{"compound": "Ta substituting for Si at the (211) twin boundary in C11b MoSi2", "system": "one solute atom per 0.85 nm²", "method": "RPBE", "remark": "not checked against measurements", "segregation energy from a substitutional site in bulk MoSi2 (negative if bound) (most stable site) [eV]": -2.53}